Formula, Symmetry, System, Theory, Surface energy per unit area [J m⁻²]
InSnBi, Pnma, (302) surface, r2SCAN+rVV10, 0.48